Simulation summary

Formula & Symmetry & Theory & Remark & E_form [eV atom⁻¹] & observed \\
\hline
Ca2Hg2SiGe & P-6m2 & r2SCAN meta-GGA & - & -0.47 & - \\
Cd₂OS & #8 & r²SCAN+D3(BJ)-ATM & - & -0.98 & - \\
TiAg₂CaS₄ & #82 & DFT (PBEsol) & - & -0.98 & - \\
Cs6Au2IBr3 & C2 & DFT-LDA & doubtful: it includes the strain energy of another functional's geometry & -1.40 & - \\
PdTaS₂ & #187 & PET-OMat-S (machine-learned potential) & - & -0.76 & - \\
LiSe₈ & #5 & HSE06 hybrid DFT & - & -0.07 & - \\
GaTlSSe & #12 & r2SCAN meta-GGA & doubtful: it includes the strain energy of another functional's geometry & -0.40 & - \\
Hf2V2C3 & I4/mmm & HSE06 hybrid DFT & doubtful: it includes the strain energy of another functional's geometry & -0.59 & - \\
LN-type TiZnO₃ & - & optB88-vdW & - & -2.75 & TiZnO3 (R-3): formation enthalpy = -309.1 kcal/mol (298 K) \\
CsAgCl2 & P4/nmm & optPBE-vdW & - & -1.44 & - \\
W₃NbSi₈ & #47 & DFT-LDA & doubtful: it includes the strain energy of another functional's geometry & -0.49 & - \\
AlZr6Sn & P-6m2 & DFT (PBEsol) & - & -0.36 & - \\
Al₆PdCa & #123 & MACE-MPA-0 (machine-learned potential) & - & -0.38 & - \\
Sc₃Ga₂N₅ & #160 & optPBE-vdW & - & -1.23 & - \\
stannite-type HgCu₂SiTe₄ & - & DFT (PBEsol) & - & -0.08 & - \\
TiSi₂C₃ & #156 & DFT (PBEsol) & - & -0.14 & - \\